DFT results

| compound | case | method | remark | result |
|---|---|---|---|---|
| hydroxylated monoclinic ZrO2(-111), with 4.5 bridging OH per nm², carrying the product of MoCl5 → MoCl4* + Cl* | reaction MoCl4* + H2 → MoHCl3* + HCl, 1.33 nm² cell, gas at 10 Pa | transition-state theory on optB88-vdW//r2SCAN+rVV10 | not checked against measurements; an unconfirmed saddle; the precursor's own reaction is doubtful; the reference surface relaxed to a lower form; with estimated vibrations | base-10 logarithm of the per-site net rate in s⁻¹ at 150 °C, assuming no competing reactions -13.7; base-10 logarithm of the per-site net rate in s⁻¹ at 250 °C, assuming no competing reactions -10.2; base-10 logarithm of the per-site net rate in s⁻¹ at 350 °C, assuming no competing reactions -8.0; base-10 logarithm of the per-site net rate in s⁻¹ at 450 °C, assuming no competing reactions -6.4 |
| bare Cu(111) surface | reaction Hf(OiPr)4 → C12H27HfO4* + H* (by C-H scission; Hf(OiPr)4 = tetraisopropoxohafnium), in-plane cell area 1.48 nm², pressure of the gas 10 Pa | transition-state theory on rev-vdW-DF2//r2SCAN+rVV10 | this method missed its lab check on sticking probabilities; assumes that the H is carried off; with estimated vibrations | base-10 logarithm of the per-site net rate in s⁻¹ at 150 °C, assuming no competing reactions 0.7; base-10 logarithm of the per-site net rate in s⁻¹ at 250 °C, assuming no competing reactions 0.3; base-10 logarithm of the per-site net rate in s⁻¹ at 350 °C, assuming no competing reactions -0.4; base-10 logarithm of the per-site net rate in s⁻¹ at 450 °C, assuming no competing reactions -0.9 |
| amorphous Si3N4 with 4.3 NH2 and 4.3 NH per nm² | reaction N-H* + WCl5 → N-WCl4* + HCl at a full inhibitor layer of acetylacetone (enol) (bound by Hacac + NH2* → C5H7O2* + NH3; 3.4 per nm²), 1.16 nm² cell, gas at 10 Pa | transition-state theory on r2SCAN+rVV10 | not checked against measurements; a structure isn't fully relaxed; from a constrained structure, not a true saddle; its edge-sharing tetrahedra may be unusually reactive; one patch of a glass that a learned potential made; other bonds change too; the final products' energy is unknown; the slab has a lower form; with estimated vibrations | base-10 logarithm of the per-site net rate in s⁻¹ at 250 °C, assuming no competing reactions -30.9; base-10 logarithm of the per-site net rate in s⁻¹ at 400 °C, assuming no competing reactions -23.4; base-10 logarithm of the per-site net rate in s⁻¹ at 550 °C, assuming no competing reactions -19.4 |
| amorphous Al2O3 with 7.2 OH per nm² | reaction O-H* + Hf(NMe2)4 → O-Hf(NMe2)3* + HNMe2 (Hf(NMe2)4 = tetrakis(dimethylamido)hafnium) at a full inhibitor layer of ethanol (bound by EtOH + OH* → C2H5O* + H2O; 5.4 per nm²), less one molecule per cell,, 1.11 nm² cell, gas at 10 Pa | transition-state theory on optB88-vdW//r2SCAN+rVV10 | not checked against measurements; from a constrained structure, not a true saddle; one patch of a glass that a learned potential made; the slab has a lower form; with estimated vibrations | base-10 logarithm of the per-site net rate in s⁻¹ at 150 °C, assuming no competing reactions -9.2; base-10 logarithm of the per-site net rate in s⁻¹ at 250 °C, assuming no competing reactions -8.5; base-10 logarithm of the per-site net rate in s⁻¹ at 350 °C, assuming no competing reactions -8.0 |
| dried amorphous SiO2, with strained, exposed Si and 1.4 free OH per nm² | reaction AsH3 → AsH2* + H* (opening one of the surface's Si-O bonds), 1.45 nm² cell, gas at 10 Pa | transition-state theory on r2SCAN+rVV10 | this method missed its lab check on sticking probabilities; one patch of a glass that a learned potential made; the product can fall back, so it assumes a further step that takes 1 s; the slab has a lower form; with estimated vibrations | base-10 logarithm of the per-site net rate in s⁻¹ at 150 °C, assuming no competing reactions -10.9; base-10 logarithm of the per-site net rate in s⁻¹ at 250 °C, assuming no competing reactions -8.7; base-10 logarithm of the per-site net rate in s⁻¹ at 350 °C, assuming no competing reactions -7.6; base-10 logarithm of the per-site net rate in s⁻¹ at 450 °C, assuming no competing reactions -7.8 |
| bare Co(0001) surface | reaction MoCl5 → MoCl4* + Cl* at a full inhibitor layer of acetylacetone (enol) (bound by Hacac → C5H7O2* + ½ H2; 2.7 per nm²), less one molecule per cell,, in-plane cell area 1.47 nm², pressure of the gas 10 Pa | transition-state theory on r2SCAN+rVV10 | not checked against measurements; the product can fall back, so it assumes a further step that takes 1 s; with estimated vibrations | base-10 logarithm of the per-site net rate in s⁻¹ at 250 °C, assuming no competing reactions -2.9; base-10 logarithm of the per-site net rate in s⁻¹ at 400 °C, assuming no competing reactions -2.3; base-10 logarithm of the per-site net rate in s⁻¹ at 550 °C, assuming no competing reactions -1.8 |
| bare W(110) | reaction [C4H7O]* + MoO2Cl2 → Cl* + [C4H7O]MoO2Cl* at a full inhibitor layer of butanal (bound by butanal → C4H7O* + ½ H2; 4.0 per nm²), 1.48 nm² cell, gas at 10 Pa | transition-state theory on optB88-vdW//r2SCAN+rVV10 | not checked against measurements; a higher saddle may lie on the way; the product can fall back, so it assumes a further step that takes 1 s; with estimated vibrations | base-10 logarithm of the per-site net rate in s⁻¹ at 250 °C, assuming no competing reactions -4.7; base-10 logarithm of the per-site net rate in s⁻¹ at 400 °C, assuming no competing reactions -6.8; base-10 logarithm of the per-site net rate in s⁻¹ at 550 °C, assuming no competing reactions -8.1 |
| bare TiN(100) slab | reaction Ru(PhEt)(Et-chd) → Ru(PhEt)* + Et-chd* (Ru(PhEt)(Et-chd) = (1-ethyl-1,4-cyclohexadiene)(ethylbenzene)ruthenium) at a full inhibitor layer of ethanol (bound by EtOH → C2H5O* + ½ H2; 6.7 per nm²), in-plane cell area 1.78 nm², pressure of the gas 10 Pa | transition-state theory on r2SCAN+rVV10 | not checked against measurements; a surface atom is drawn up, over an unknown barrier; from a constrained structure, not a true saddle; its electronic state is in doubt; the final products' energy is unknown; with estimated vibrations | base-10 logarithm of the per-site net rate in s⁻¹ at 150 °C, assuming no competing reactions -69.8; base-10 logarithm of the per-site net rate in s⁻¹ at 250 °C, assuming no competing reactions -56.8; base-10 logarithm of the per-site net rate in s⁻¹ at 350 °C, assuming no competing reactions -47.8 |
| amorphous WO3 with 4.1 OH/nm² (model of the native oxide on W) | reaction butanal → C4H7O* + H* (by C-H scission), in-plane cell area 1.46 nm², pressure of the gas 10 Pa | transition-state theory on r2SCAN+rVV10 | this method missed its lab check on sticking probabilities; a higher saddle may lie on the way; an unconfirmed saddle; its electronic state is in doubt; one patch of a glass that a learned potential made; the product can fall back, so it assumes a further step that takes 1 s; with estimated vibrations | base-10 logarithm of the per-site net rate in s⁻¹ at 150 °C, assuming no competing reactions -17.7; base-10 logarithm of the per-site net rate in s⁻¹ at 250 °C, assuming no competing reactions -14.6; base-10 logarithm of the per-site net rate in s⁻¹ at 350 °C, assuming no competing reactions -12.7; base-10 logarithm of the per-site net rate in s⁻¹ at 450 °C, assuming no competing reactions -12.6 |
| Cu2O(100) slab with 5.6 bridge-bonded OH per nm² (native Cu oxide model) | reaction O-H* + HfCl4 → O-HfCl3* + HCl at a full inhibitor layer of (dimethylamino)trimethylsilane (bound by SiMe3(NMe2) + H* → SiC3H9* + C2H7N; 2.8 per nm²), less one molecule per cell,, in-plane cell area 1.43 nm², pressure of the gas 10 Pa | transition-state theory on optB88-vdW//r2SCAN+rVV10 | not checked against measurements; with estimated vibrations | base-10 logarithm of the per-site net rate in s⁻¹ at 150 °C, assuming no competing reactions 0.0; base-10 logarithm of the per-site net rate in s⁻¹ at 250 °C, assuming no competing reactions 2.4; base-10 logarithm of the per-site net rate in s⁻¹ at 350 °C, assuming no competing reactions 3.0 |
| a-HfO2 slab with 6.7 surface OH per nm² | reaction [C4H9S]* + HfCl4 → Cl* + [C4H9S]HfCl3 at a full inhibitor layer of butanethiol (bound by BuSH + OH* → C4H9S* + H2O; 3.3 per nm²), in-plane cell area 1.19 nm², pressure of the gas 10 Pa | transition-state theory on ωB97M-V//r2SCAN+rVV10 | not checked against measurements; from a constrained structure, not a true saddle; one patch of a glass that a learned potential made; the products lie above the transition state; with estimated vibrations | base-10 logarithm of the per-site net rate in s⁻¹ at 150 °C, assuming no competing reactions -4.3; base-10 logarithm of the per-site net rate in s⁻¹ at 250 °C, assuming no competing reactions 0.4; base-10 logarithm of the per-site net rate in s⁻¹ at 350 °C, assuming no competing reactions 2.7 |
| bare cubic TaN(100), distorted | reaction Ru(dmpd)2 → C14H21Ru* + H* (by C-H scission, on the surface's metal atoms; Ru(dmpd)2 = bis(2,4-dimethylpentadienyl)ruthenium), in-plane cell area 1.54 nm², pressure of the gas 10 Pa | transition-state theory on r2SCAN+rVV10 | this method missed its lab check on sticking probabilities; includes a rearrangement of the surface; its electronic state is in doubt; other bonds change too; the adsorbed molecule has a nearly broken bond; the ideal slab's distortion is peculiar to this cell | base-10 logarithm of the per-site net rate in s⁻¹ at 150 °C, assuming no competing reactions 4.2; base-10 logarithm of the per-site net rate in s⁻¹ at 250 °C, assuming no competing reactions 4.1; base-10 logarithm of the per-site net rate in s⁻¹ at 350 °C, assuming no competing reactions 4.1; base-10 logarithm of the per-site net rate in s⁻¹ at 450 °C, assuming no competing reactions 4.1 |
| bare Mo(110) surface | reaction [CH3O3S]* + MoCl5 → Cl* + [CH3O3S]MoCl4* at a full inhibitor layer of methanesulfonic acid (bound by MeSO3H → CH3SO3* + ½ H2; 5.9 per nm²), in-plane cell area 1.54 nm², pressure of the gas 10 Pa | transition-state theory on optB88-vdW//r2SCAN+rVV10 | not checked against measurements; each molecule is taken to wait as the bound ion; from a constrained structure, not a true saddle; includes a rearrangement of the surface; the adsorbed precursor is ionized, so this holds only at about one per cell; the product can fall back, so it assumes a further step that takes 1 s; the top may be a constrained point on the way into the layer; with estimated vibrations | base-10 logarithm of the per-site net rate in s⁻¹ at 250 °C, assuming no competing reactions -13.8; base-10 logarithm of the per-site net rate in s⁻¹ at 400 °C, assuming no competing reactions -13.9; base-10 logarithm of the per-site net rate in s⁻¹ at 550 °C, assuming no competing reactions -13.9 |
| bare Ru(0001) surface | reaction [C5H9O2]* + Hf(NMe2)4 → NMe2* + [C5H9O2]Hf(NMe2)3* (Hf(NMe2)4 = tetrakis(dimethylamido)hafnium) at a full inhibitor layer of pivalic acid (bound by tBuCOOH → C5H9O2* + ½ H2; 3.8 per nm²), in-plane cell area 1.57 nm², pressure of the gas 10 Pa | transition-state theory on rev-vdW-DF2//r2SCAN+rVV10 | not checked against measurements; a chelated product may be lower; a product has no bond to the surface, and might desorb; with estimated vibrations | base-10 logarithm of the per-site net rate in s⁻¹ at 150 °C, assuming no competing reactions -29.4; base-10 logarithm of the per-site net rate in s⁻¹ at 250 °C, assuming no competing reactions -25.1; base-10 logarithm of the per-site net rate in s⁻¹ at 350 °C, assuming no competing reactions -22.1 |
| Ge(100)-2×1:H, with a single H on every dimer atom | reaction Ge-H* + PCl3 → Ge-Cl* + PHCl2, in-plane cell area 1.28 nm², pressure of the gas 10 Pa | transition-state theory on r2SCAN+rVV10 | this method missed its lab check on sticking probabilities | base-10 logarithm of the per-site net rate in s⁻¹ at 150 °C, assuming no competing reactions -9.7; base-10 logarithm of the per-site net rate in s⁻¹ at 250 °C, assuming no competing reactions -7.7; base-10 logarithm of the per-site net rate in s⁻¹ at 350 °C, assuming no competing reactions -6.3; base-10 logarithm of the per-site net rate in s⁻¹ at 450 °C, assuming no competing reactions -5.3 |
| Si(100)-2×1:H, with a single H on every dimer atom | reaction Si-H* + MoCp2H2 → Si-MoH(C5H5)2* + H2 (MoCp2H2 = bis(cyclopentadienyl)dihydridomolybdenum), in-plane cell area 1.18 nm², pressure of the gas 10 Pa | transition-state theory on optB88-vdW//r2SCAN+rVV10 | r2SCAN+rVV10 missed its lab check on sticking probabilities; with estimated vibrations | base-10 logarithm of the per-site net rate in s⁻¹ at 150 °C, assuming no competing reactions -14.1; base-10 logarithm of the per-site net rate in s⁻¹ at 250 °C, assuming no competing reactions -11.5; base-10 logarithm of the per-site net rate in s⁻¹ at 350 °C, assuming no competing reactions -9.8; base-10 logarithm of the per-site net rate in s⁻¹ at 450 °C, assuming no competing reactions -8.5 |